| Compound | Case | Method | Remark | ¹⁷O quadrupole coupling constant (C_Q) [MHz] |
|---|---|---|---|---|
| a-InGaZnO4 | O atom (bonded to 1 In and 3 Ga; 2.63 Å from the defect) (the lower in coupling of 2 such) at interstitial H (charge +1; as a hydroxyl; nearest metals Ga at 2.3 Å, In at 2.6 Å, Ga at 2.6 Å, Zn at 2.7 Å and Ga at 2.9 Å) | LAK on r²SCAN geometries | such values missed their lab check; a learned potential made the glass; the sign means little, as η is near 1 | -2.88 |